Calculated properties

Tl2HfF6 [R3m] by DFT (r2SCAN) => formation enthalpy -3.11 eV/atom
BaO [P63/mmc] by r2SCAN+rVV10 => formation enthalpy -2.76 eV/atom [measured: BaO (Fm-3m): formation enthalpy -553.5 kJ/mol]
L12 Zr$_3$Al by DFT-PBEsol => formation enthalpy -0.32 eV/atom
Ca2P2O7 [C2/m] by hybrid DFT (HSE06) => formation enthalpy -2.88 eV/atom [measured: Ca2P2O7 (SOL-A): formation enthalpy -797.5 kcal/mol (298 K)]
TlCuBe$_2$Te$_4$ [I$\bar{4}$] by DFT (r2SCAN) => formation enthalpy -0.29 eV/atom
MoTeO$_5$ [Ima2] by r2SCAN+rVV10 => formation enthalpy -1.62 eV/atom
BaZnTiO$_4$ [P1] by DFT (r2SCAN) => formation enthalpy -2.84 eV/atom
AuCl [Cmme] by optB86b-vdW => formation enthalpy -0.27 eV/atom [measured: AuCl (I41/amd): formation enthalpy -34.7 kJ/mol, or -0.18 eV/atom (298.15 K)]